Computed values

## clean (-111) face of HfO2 in the monoclinic phase, surface Hf atom (bonded to 6 O, and to O of the adsorbate; 1.3 Å below the adsorbate-free surface's top heavy atom; one of 2 alike) beside intact adsorbed HCOOH, surface coverage 0.76 nm⁻²
HSE06 ΔSCF on r²SCAN+rVV10 geometries results
remark: its lab check passed, but had no case like this; at best metastable, as a reacted form is lower; less sure for a transition metal in a compound
Hf 4f7/2 chemical shift referenced to the substrate's own Hf 4f7/2 line: 0.07 eV

## monoclinic Ga2O3, oxygen vacancies, threefold-coordinated O site with two octahedral Ga neighbors, neutral charge state, defect concentration 1×10²⁰ cm⁻³, directionally averaged
HSE06 (partly with r²SCAN force constants) + T-matrix and Boltzmann transport results
remark: the same calculation in r2SCAN missed its lab check; probably a little high, from the phonon mesh; a lower structure may have been missed; this charge state may not be the stable one
lattice thermal conductivity reduction at 300 K: 17 %
1/κ_defective − 1/κ_pristine at 300 K: 12 m K/kW

## bare Ru(0001), surface Ru atom (bonded to H and 9 Ru, and to Si of the adsorbate; 0.1 Å above the adsorbate-free surface's top heavy atom; one of 6 alike) beside reacted trisilylamine (split into H6NSi3 (on Ru) and 3 × H (on Ru)), coverage 0.99 per nm²
r²SCAN+rVV10 results
remark: other products may be lower
d_Ru-H: 1.82 Å
shortest Ru–Ru bond length: 2.63 Å
longest Ru-Ru bond distance: 2.75 Å
distance from surface Ru to the bonded Si atom of the adsorbate: 2.36 Å

## gas-phase dissociative ionization e⁻ + SiCpF → SiCp + F⁺ + 2 e⁻
CCSD(T)//ωB97X-D3(BJ) results
remark: not checked against measurements
thermodynamic threshold energy at 0 K: 23.64 eV

## N vacancy near the interface of Si3N4 on polar GaN surfaces, GaN(0001)/a-Si3N4, Ga face, interface 1, 3.7 Å into a-Si3N4, site coordinated by 3 Si, Fermi energy at the GaN valence-band edge, vs. N2 molecules
HSE results
remark: one site in one model; the defect moves or rebonds away from this site; includes a wider rearrangement of the stack; not checked against measurements
formation energy for a defect charge of -1: 3.08 eV

## clean (110) surface of molybdenum, MoOF4 adsorbed on a full inhibitor layer of bis(dimethylamino)dimethylsilane (bound by SiMe2(NMe2)2 → SiC6H17N2* + ½ H2; 2.0 per nm²), in-plane cell area 1.54 nm², pressure of the gas 10 Pa
transition-state theory on optB88-vdW//r²SCAN+rVV10 results
remark: not checked against measurements; the inhibitors move aside, over an unknown barrier; with estimated vibrations
log10(θ) at adsorption-desorption equilibrium for the intact molecule, 400 °C, reactions ignored: 0.0

## amorphous SiO2, one triplet O2 molecule
r²SCAN+rVV10 results
remark: a learned potential made the glass; the search can miss sites where the gas takes an electron or reacts
median permeation activation energy EP (5 cells, maximum along the most favorable pathway through the glass, measured from the free gas): 0.45 eV
permeation activation energy EP including zero-point energy (highest point of the easiest path across the glass, gas-phase reference, 5-cell median): 0.50 eV
median migration energy Em of 5 model cells (deepest site to the peak of the lowest-barrier path across the glass): 0.75 eV
ZPE-corrected Ea for diffusion (energy maximum on the lowest-barrier route through the amorphous solid, relative to the deepest site, median of 5 cells): 0.78 eV

## C40 VSi2 (P6222)
r²SCAN+rVV10//rev-vdW-DF2 results
enthalpy of formation at 298 K (harmonic approximation): -0.490 eV atom⁻¹

## Ag substituting for one Nb atom at a depth of 4.1 Å in Si-terminated NbSi2(10-12)
r²SCAN+rVV10 on rescaled rev-vdW-DF2 geometries results
remark: the same calculation in rev-vdW-DF2 missed its lab check on pure metals
substitution energy of Ag for Nb relative to bulk Ag and bulk Nb: 3.88 eV

## initially bare Cu(111), after adsorbing 1.5 O per nm², reaction O(g) → O(surface), 0.66 nm² cell
RPBE//r²SCAN+rVV10 results
remark: r2SCAN+rVV10 missed its lab check
mean ΔE_rxn from zero up to this coverage: -4.04 eV

## H_i defect in amorphous In-Ga-Zn oxide, cation ratio In:Ga:Zn = 4:1:1, structure 7, 174 atoms per cell
HISS results
remark: a learned potential made the glass; not checked against measurements; corrected for the glass's own relaxation
(+1/-1) transition level below the conduction band minimum (most stable site for each charge state, hydride only for charge -1): -0.48 eV
depth of the thermodynamic transition level ε(+1/-1) below the CBM, using the most stable site for each charge: -0.48 eV

## a-InGaZnO4 model prepared by cooling at 270 K/ps, O atom (bonded to 2 In and 1 Zn; to 2 In and 2 Zn without the defect; 3.62 Å from the defect) at interstitial H (charge +1; as a hydroxyl; nearest metals Zn at 2.4 Å, Zn at 2.6 Å, In at 2.7 Å, Ga at 3.0 Å and In at 3.0 Å)
r²SCAN results
remark: not checked against measurements; a learned potential made the glass; includes a lasting rearrangement of the glass; without the cell's charged background, about 0.2 eV higher per unit of positive charge; with the core hole its sign may differ
O 1s binding energy shift in the initial-state approximation, relative to the O mean in the pristine film: -0.75 eV
initial-state O 1s core-level shift (CLS) from the same atom's binding energy in the pristine structure: -0.33 eV